Ba4Zn5As4O3 (Pmna, #53), (310) face / r²SCAN / adsorption energy of intact H2 (r²SCAN): -0.10 eV
Na3Li3Cr2F12 garnet / r²SCAN+U (remark: the magnetic order is undecided) / net spin moment: 0.30 Bohr magnetons per atom